According to LDA on r2SCAN+rVV10 geometries, a free-standing (100) film of 6 cation layers cut from α-PbO2-type (Pbcn) GeO2 (indexed on a 4.3 × 5.3 × 4.8 Å cell, with 3 H2O taken up on each face per 25 Å² cell) (remark: not checked against measurements; some molecules are loosely bound and turn easily; sensitive to the arrangement of H) has a magnitude of the difference between its faces' vacuum levels of 0.09 eV.
According to r2SCAN+rVV10, tetragonal Hf₀.₅Zr₀.₅O₂:Sr,Nb (P42/nmc, 6.25% Sr and 12.5% Nb relative to all cations) (stress-free, one quasi-random Hf13Zr13Nb4Sr2O64 cell) (remark: the tetragonal cell is distorted, and is tetragonal only on average) has a density of 7.657 g/cm³ and an effective polar phonon frequency of 234 cm-1.
According to LAK on r2SCAN geometries, an In atom (bonded to 5 O at 2.10 to 2.26 Å) in amorphous multicomponent oxide with In, Ga and Zn cations in a mole ratio of 3:1:1 (defect-free, quenched sample 8) (remark: such values missed their lab check, which had only other elements; a learned potential made the glass) has a quadrupole coupling C_Q of ¹¹⁵In of -163 MHz.
According to PBEsol on r2SCAN geometries, an excess Mg atom in non-crystalline Nb₂O₅ (Fermi level at mid-gap) (remark: not checked against measurements; a learned potential made the glass) has a most stable charge state of 2 e.
At the RPBE on rescaled r2SCAN geometries level, Ar trapped at a vacancy of Ni in Ni3Si in Pm-3m (remark: not checked against measurements; the lowest interstitial has a host atom off its site, which may take a high barrier to reach; in the undisturbed crystal it would dissolve less, bind to vacancies more strongly and perhaps move faster; the small cell strains the interstitial, raising its energy) shows a log10 of the vacancies per host atom needed to trap half of the Ar (100 °C) of -54.0, a log10 of the vacancies per host atom needed to trap half of the Ar (400 °C) of -29.6 and a log10 of the vacancies per host atom needed to trap half of the Ar (800 °C) of -18.3.
According to r²SCAN, one hydrogen atom introduced into the amorphous Ru₃₇Ta₃₇N₂₆ structure (in one cell, at the highest saddle of the easiest endless path, with nearby atoms Ru 1.68, Ru 1.69, Ta 1.89 Å away, without zero-point energy) (remark: not checked against measurements; for H in metallic glasses such barriers are mostly above the measured ones; a learned potential made the glass) has an activation energy of permeation (per atom, from H2 gas) of 0.53 eV and an activation energy of diffusion of 0.86 eV.
According to r²SCAN, an O atom (bonded to 4 In; 3.42 Å from the defect) at an O vacancy with one H 3.5 Å away (charge -1; as H on metal; the missing O was bonded to 2 In and 1 Ga; the metals nearest to the vacant site are In at 1.7 Å, In at 1.8 Å, In at 2.1 Å, In at 3.0 Å and In at 3.6 Å) in amorphous multicomponent oxide with In, Ga and Zn cations in a mole ratio of 4:1:1 (remark: not checked against measurements; a learned potential made the glass; it may ionize in a larger cell; metals trap two of the electrons, and in HSE06 such forms are almost never as stable as charge +1; without the cell's charged background, about 0.2 eV higher per unit of positive charge; with the core hole its sign may differ) has an initial-state O 1s binding-energy shift (relative to its element's mean in the defect-free film) of 0.23 eV and an initial-state O 1s binding-energy shift (relative to the same atom without the defect) of -0.21 eV.
At the ωB97X-D3(BJ) level, the transition state of the gas-phase protolysis TiCpCl3 + CH3OH → Ti(CH3O)Cl3 + CpH (singlet path) shows a Ti-C distance (breaking bond) of 2.45 Å, a Ti-C Mayer bond order (breaking bond) of 0.71, a H-O distance (breaking bond) of 1.23 Å, a H-O Mayer bond order (breaking bond) of 0.40, a Ti-O distance (forming bond) of 1.90 Å and a Ti-O Mayer bond order (forming bond) of 0.71.